Calculated properties

cubic iridium (Ir) in Fm-3m, unsupported (100) film with a thickness of 0.77 nm, made, 4-atomic-layer slab, ordered N adsorption on the top side at a coverage of 6.7 × 10¹⁴ atoms/cm²
functional: DFT-r2SCAN
remark: not checked against measurements
nitrogen adsorption energy ΔE$_{ads}$ per adatom (referenced to ½ N$_2$, negative if favorable, without zero-point correction): -0.15 eV